Simulation summary

Q: What does HSE06 hybrid DFT give for an Os atom occupying a Sn lattice site (Os_{Sn}) in rutile tin dioxide (energetically preferred configuration in each charge state) (remark: not checked against measurements)?
A: The ΔE^f (q = +2, EF = Ev, hydrostatic, ΔV/V0 = -1.5%) is -98 meV, the ΔE^f (q = +2, EF = Ev, hydrostatic, ΔV/V0 = +1.5%) is 89 meV, the strain-induced shift in formation energy under -2% in-plane biaxial strain on (001), q = +2, EF = E_VBM is -310 meV, the strain-induced shift in formation energy under +2% in-plane biaxial strain on (001), q = +2, EF = E_VBM is 237 meV, the ΔEf (q = +2, EF = E_VBM) at -1% strain under uniaxial stress along [100] is -34 meV and the ΔEf (q = +2, EF = E_VBM) at +1% strain under uniaxial stress along [100] is 24 meV.

Q: What does HSE06 hybrid DFT give for a pair made of an Al atom occupying a Si lattice site and a P atom occupying a Si lattice site (Al_{Si}–P_{Si}) in hafnon (hafnium silicate) (energetically preferred configuration in each charge state) (remark: the supercell may bias an open shell's anisotropy; not checked against measurements)?
A: The ΔE^f (q = +1, EF = Ev, hydrostatic, ΔV/V0 = -1.5%) is 77 meV, the ΔE^f (q = +1, EF = Ev, hydrostatic, ΔV/V0 = +1.5%) is -76 meV, the strain-induced shift in formation energy under -2% in-plane biaxial strain on (001), q = +1, EF = E_VBM is 99 meV, the strain-induced shift in formation energy under +2% in-plane biaxial strain on (001), q = +1, EF = E_VBM is -94 meV, the change in defect formation energy at -1% strain under uniaxial stress along [100] for charge state +1, most favorable orientation, Fermi level at the VBM is -10 meV and the change in defect formation energy at +1% strain under uniaxial stress along [100] for charge state +1, most favorable orientation, Fermi level at the VBM is -58 meV.

Task: estimate the HSE06 hybrid DFT result for a pair made of a Hf atom occupying an Al lattice site and interstitial O (Hf_{Al}–O_{i}) in sapphire (alumina) (energetically preferred configuration in each charge state) (remark: the supercell may bias an open shell's anisotropy; not checked against measurements).
Answer: ΔE^f (q = +2, EF = Ev, hydrostatic, ΔV/V0 = -1.5%) 491 meV, ΔE^f (q = +2, EF = Ev, hydrostatic, ΔV/V0 = +1.5%) -476 meV, strain-induced shift in formation energy under -2% in-plane biaxial strain on (001), q = +2, EF = E_VBM 1289 meV, strain-induced shift in formation energy under +2% in-plane biaxial strain on (001), q = +2, EF = E_VBM -789 meV, change in defect formation energy at -1% strain under uniaxial stress along [100] for charge state +2, most favorable orientation, Fermi level at the VBM 200 meV and change in defect formation energy at +1% strain under uniaxial stress along [100] for charge state +2, most favorable orientation, Fermi level at the VBM -171 meV

Task: estimate the HSE06 hybrid DFT result for a pair made of a N atom occupying an O lattice site and a Sn atom occupying an In lattice site (N_{O}–Sn_{In}) in bixbyite indium oxide (energetically preferred configuration in each charge state) (remark: the supercell may bias an open shell's anisotropy; not checked against measurements).
Answer: ΔE^f (q = +1, EF = Ev, hydrostatic, ΔV/V0 = -1.5%) 5 meV, ΔE^f (q = +1, EF = Ev, hydrostatic, ΔV/V0 = +1.5%) -5 meV, E_f(ε) − E_f(0) for charge state q = +1 with EF at the VBM, biaxial strain ε = -2% in the (001) plane, most favorable orientation -32 meV, E_f(ε) − E_f(0) for charge state q = +1 with EF at the VBM, biaxial strain ε = +2% in the (001) plane, most favorable orientation -15 meV, change in defect formation energy at -1% strain under uniaxial stress along [110] for charge state +1, most favorable orientation, Fermi level at the VBM -14 meV and change in defect formation energy at +1% strain under uniaxial stress along [110] for charge state +1, most favorable orientation, Fermi level at the VBM -10 meV

Task: estimate the HSE06 hybrid DFT result for a pair made of a Sn atom occupying a Si lattice site and interstitial O (Sn_{Si}–O_{i}) in quartz (silica) in No. 154 (energetically preferred configuration in each charge state) (remark: not checked against measurements).
Answer: ΔE^f (q = 0, hydrostatic, ΔV/V0 = -1.5%) 81 meV, ΔE^f (q = 0, hydrostatic, ΔV/V0 = +1.5%) -72 meV, ΔE_form (-2% biaxial strain, (001) plane, q = 0) 152 meV, ΔE_form (+2% biaxial strain, (001) plane, q = 0) -133 meV, formation enthalpy change of the defect in charge state 0 with uniaxial loading along [100] to -1% strain, preferred orientation 14 meV and formation enthalpy change of the defect in charge state 0 with uniaxial loading along [100] to +1% strain, preferred orientation -48 meV

Task: estimate the HSE06 hybrid DFT result for a pair made of a S atom occupying an O lattice site and an O vacancy defect (S_{O}–Vac_{O}) in monoclinic hafnium oxide (energetically preferred configuration in each charge state) (remark: the supercell may bias an open shell's anisotropy; not checked against measurements).
Answer: ΔE^f (q = +1, EF = Ev, hydrostatic, ΔV/V0 = -1.5%) 43 meV, ΔE^f (q = +1, EF = Ev, hydrostatic, ΔV/V0 = +1.5%) -73 meV, strain-induced shift in formation energy under -2% in-plane biaxial strain on (001), q = +1, EF = E_VBM 350 meV, strain-induced shift in formation energy under +2% in-plane biaxial strain on (001), q = +1, EF = E_VBM -411 meV, ΔEf (q = +1, EF = E_VBM) at -1% strain under uniaxial stress along [100] 12 meV and ΔEf (q = +1, EF = E_VBM) at +1% strain under uniaxial stress along [100] -24 meV